First-principles data

Crystal; Symmetry; Theory; Result
BeZn4S4Se; R3m; r2SCAN; "a-axis length 3.777 Å; c lattice constant 46.59 Å; density 4.135 g/cm^3; average nearest-neighbor distance 2.279 Å"
TiSnPtTe6; P3m1; r2SCAN+D3(BJ); atomic volume 28.4 Å³ per atom